Simulation summary

formula & space group & system & functional & remark & isotropic ²⁹Si hyperfine coupling a [MHz] & axial ²⁹Si hyperfine coupling b (A∥ = a + 2b) [MHz] \\
\hline
zinc-blende SiGe & F-43m & Fe on Si's site, an ordered alloy, charge -1, spin 5/2, about Td symmetry, nucleus: Si with 4 Ge at 2.39 to 2.40 Å, 3.93 Å from the atom with the most spin, mean of 12 alike & r²SCAN on HSE06 geometries & the ground state is unsure; the isotropic part lacks core polarization & -5.35 & -0.79 \\
Si-I & - & Au_Si-Mn_i complex, charge -1, spin 5/2, about C3v symmetry, nucleus: Si with 4 Si at 2.32 to 2.36 Å, 4.82 Å from the atom with the most spin, mean of 3 alike & PBEsol on HSE06 geometries & not a gapped ground state in this method; sensitive to the k-mesh; the isotropic part lacks core polarization & -12.7 & -1.26 \\
3C-SiC & F-43m, No. 216 & Au_Si defect, 3C polytype, charge +1, spin 1, about C1 symmetry, nucleus: Si with 4 C at 1.87 to 1.88 Å, 1.87 Å from the atom with the most spin & DD-PBE0 on HSE06 geometries & the ground state is unsure; the isotropic part lacks core polarization & 9.23 & 0.14 \\
quartz (SiO2) & P3221, No. 154 & As_Si-Hf_Si complex, charge 0, spin 1/2, about C1 symmetry, nucleus: Si with 4 O at 1.61 to 1.62 Å, 3.11 Å from the atom with the most spin & PBEsol on HSE06 geometries & this charge is never the stable one; the isotropic part lacks core polarization & -18.8 & -2.72 \\